{"compound": "wurtzite GaN", "space_group": "P63mc", "system": "Cd on Ga's site next to S on N's site, charge 0, Cs symmetry", "method": "r2SCAN", "interatomic distance d_S–Ga from the defect S, averaged over 3 adjacent Ga atoms [Å]": 2.220, "net integrated spin magnetization [μ_B]": 0}
{"compound": "RuCl2(CO)3* → RuCl2(CO)2* + CO* step on a mixed Ru/Si-terminated CsCl-type RuSi(110) slab carrying 14.4 extra Si atoms per nm²", "system": "slab cell with a surface area of 0.97 nm²", "method": "optB88-vdW//rev-vdW-DF2", "remark": "the same calculation in rev-vdW-DF2 missed its lab check on clean surfaces' barriers; the surface itself rearranges; the barrier may be too high, as the path starts above the reactants' lowest state; only an estimate, as no saddle converged", "activation energy (Ea) relative to the adsorbed reactant state [eV]": 1.01}
{"compound": "substitutional nitrogen on the oxygen site with additional hydrogen in the vicinity of the amorphous Al2O3/bixbyite In2O3(001) interface", "system": "in the bixbyite In2O3 region, d = 7.2 Å from interface 1", "method": "r2SCAN", "remark": "one site in one model; shallow levels aren't counted; the passivant doesn't stay bonded at the defect; includes a wider rearrangement of the stack; its depth differs with its charge", "stable charge state with the Fermi level at the valence band maximum of bixbyite In2O3 [e]": 5}
{"compound": "diamond (carbon)", "system": "native C interstitial paired with Al on a lattice site, charge -2, Cs symmetry, local vibrational mode: the 3rd highest of 5 found about its light atoms, mostly of atoms other than the defect's C", "method": "HSE06 at r²SCAN's lattice", "remark": "the defect has a further local mode, which wasn't calculated", "vibrational frequency in the harmonic approximation [cm⁻¹]": 1517}
{"compound": "Ta4N3", "space_group": "I4/mmm", "system": "Ga migration by the interstitial mechanism, vacancy-ordered rock-salt structure", "method": "r2SCAN", "remark": "not checked against measurements; the ideal crystal is unstable in this method; a lower path may be missing", "migration barrier within the (001) plane [eV]": 4.59, "upper bound on the migration barrier for three-dimensional diffusion [eV]": 4.97, "highest saddle-point energy along the Ga diffusion path relative to bulk Ga [eV]": 9.23}
{"compound": "amorphous In2O3", "system": "O atom (bonded to 4 In; 3.40 Å from the defect) at interstitial H (charge -1; as a hydroxyl; nearest metals In at 2.6 Å, In at 2.7 Å, In at 2.7 Å, In at 2.9 Å and In at 3.5 Å)", "method": "r2SCAN", "remark": "not checked against measurements; a learned potential made the glass; it may ionize in a larger cell; metals trap two of the electrons, and in HSE06 such forms are almost never as stable as charge +1; includes a lasting rearrangement of the glass; without the cell's charged background, about 0.2 eV higher per unit of positive charge; with the core hole its sign may differ", "O 1s binding energy shift in the initial-state approximation, relative to the O mean in the pristine film [eV]": 0.18, "O 1s binding energy shift in the initial-state approximation, relative to the same atom without the defect [eV]": -0.05}
{"compound": "monoclinic ZrO2", "space_group": "P21/c", "system": "As on O's site, on the O site with 3 Zr neighbours at a mean 2.09 Å, net spin 1 μB at charge +6 and 0 μB at charge +5, in a metastable form at charge +5", "method": "HSE06", "remark": "it has rearranged away from the named sites; one charge is never the lowest (negative U); an unsure charge correction; the host also self-traps holes; such energies were too low in their lab check", "vertical valence-band-to-defect transition energy, initial charge +6 [eV]": 2.62}
{"compound": "(210)-oriented magnesium oxide surface", "space_group": "Fm-3m", "system": "15.9 Å slab model cleaved along a stepped path, 4.20 Å by 9.38 Å cell, Mg atom 0.95 Å deeper than the atom nearest the vacuum", "method": "r2SCAN", "Bader effective charge Q [e]": 1.67, "minimum Mg-O distance [Å]": 2.019}
{"compound": "zinc-blende-type ZnS alloyed with Mg at a cation fraction of 16.7%", "system": "cell and ions relaxed to zero stress, single Zn40Mg8S48 SQS cell", "method": "LDA", "remark": "not checked against measurements", "energy above the wurtzite phase [meV per formula unit]": -3.6}
{"compound": "amorphous InGaO_x (In/Ga = 2/1)", "system": "In atom (bonded to 6 O; 3.12 Å from the defect) at interstitial H (charge +1; as a hydroxyl; nearest metals Ga at 2.6 Å, In at 2.7 Å, In at 2.8 Å, In at 2.8 Å and Ga at 3.1 Å)", "method": "r2SCAN", "remark": "such values missed their lab check, which had only other elements; a learned potential made the glass", "¹¹⁵In C_Q [MHz]": -223, "quadrupole asymmetry parameter η": 0.45}
{"compound": "phosphosilicate glass with one P to eight Si (modelled as Si32P4O74)", "system": "reaction Si-O + CH3OH → Si-OCH3 + H-O of one molecule with one Si-O bond, at one 1.61 Å bond picked as typical, with the attacked Si bonded to 4 O, and the leaving O to 2 Si at an angle of 132° to the bond", "method": "transition-state theory on r²SCAN+rVV10", "remark": "not checked against measurements; the glass is a bond-switching model; may be several orders of magnitude too high; no tunnelling or back reaction", "common logarithm of the rate constant in s⁻¹ at T = 25 °C, given a molecule neighboring the bond": -26.8, "lg r at 25 °C (reaction frequency r per bond in s⁻¹, gas uptake equilibrated at 1 bar)": -26.8}
{"compound": "diamond cubic silicon", "space_group": "Fd-3m", "system": "Ni in an interstitial position paired with Se on a lattice site, charge +1, spin 1/2, about Cs symmetry, nucleus: Si with 3 Si at 2.33 to 2.34 Å and 1 Se at 2.49 Å, with the most spin", "method": "DD-PBE0 on HSE06 geometries", "remark": "probably depends on the cell's size", "spin density integrated over the atom's Voronoi cell [electrons]": 0.124}
{"compound": "F-43m AlSb with [Sn_Al] = 1.1×10²¹ cm⁻³ (6.25% of Al sites)", "system": "ordered neutral dopants, r2SCAN+rVV10 lattice parameters of the pristine host, spin-orbit coupling neglected", "method": "LAK on r²SCAN geometries", "remark": "not checked against measurements; its carriers are neither clearly free nor bound; the conduction band edge is ill-defined", "change in energy on doping of the lowest minority-spin level arising from the splitting of the conduction band edge [eV]": -0.181, "weight of the conduction band minimum (CBM) state in its lowest split level, minority spin [%]": 56, "energy of the second-lowest minority-spin CBM-derived level relative to the undoped CBM [eV]": 0.098, "spectral weight of the 2nd-lowest sublevel of the split CB edge for minority spin [%]": 42}
{"compound": "boron arsenide", "space_group": "F-43m", "system": "under [211] uniaxial tensile stress", "method": "PBEsol", "remark": "not checked against measurements", "nominal tensile strain at the stress maximum [%]": 17.5}
{"compound": "atomic F on Al-precovered (15.8 nm⁻²) Al/Rh-terminated RhAl(110)", "system": "slab cell with a surface area of 1.01 nm²", "method": "r²SCAN+rVV10//rev-vdW-DF2", "remark": "the same calculation in rev-vdW-DF2 missed its lab check on clean surfaces; the surface itself rearranges", "adsorption energy ΔE_ads (exothermic negative) [eV]": -5.40, "change in adsorption energy relative to the clean surface (positive = weaker binding) [eV]": -0.85}
{"compound": "oxygen vacancy in amorphous indium–gallium–zinc oxide (In:Ga:Zn atomic ratio 3:2:1)", "system": "174-atom model no. 6", "method": "DD-PBE0 + transition-state theory with r²SCAN prefactors", "remark": "a learned potential made the glass; not checked against measurements; corrected for the glass's own relaxation", "Arrhenius Ea of defect diffusivity D, charge +2, 100–400 °C [eV]": 1.82, "log₁₀(D₀ / cm² s⁻¹) for charge state +2, 100–400 °C": 1.2}